Simulation summary

formula & space group & functional & formation enthalpy [eV per atom] \\
\hline
Sc4RuCu2Zn & R-3m, #166 & PBEsol & -0.4 \\